Computed values

crystal & symmetry & system & theory & E$_{strained}$ − E$_{unstrained}$ [meV/atom] & average in-plane stress (tensile positive) [GPa] \\
\hline
Li2Ba2BiSb & Imma & +2% biaxial strain in the (001) plane, other dimensions held & MACE-MPA-0 (machine-learned potential) & 5.455 & 1.300 \\